First-principles data

We ran VASP (PBE+U) on the Mg–As center in Al22Ga14N36 and found that its defect level above the VBM is 1.398 eV, its energy barrier for hole capture is 0.792 eV, its temperature of the DLTS peak maximum is 818 K and its C_n,rad is 0.524 10⁻¹³ cm³/s.
When 20 nm P-doped Si layer (1×10²¹ cm⁻³) on a substrate doped with B (1×10¹⁸ cm⁻³) after annealing at 1190 °C for 0.0015 s is calculated with r2SCAN solubility by mass action in a pair-diffusion simulation, the active doping level at the surface is 28.5 10¹⁹ cm⁻³.
We ran r²SCAN on interstitial H in TmPtSn (P-62m) (remark: 4f moments left out) and found that its E_b of one added H atom is 0.45 eV, its relaxation volume of one H interstitial is 2.0 Å3 and its change in total magnetization of the cell upon insertion of one H atom is 0.00 Bohr magnetons.
We ran r²SCAN on CuMgF4 (Cmmm) and found that its formation energy from the elements is -2.79 eV per atom.